DFT results

With HSE06, we obtain for HgZn₅Se₆ [P3m1, no. 156] (at the lattice parameters of HgZn₅S₆) a computed band gap of 1.7 eV.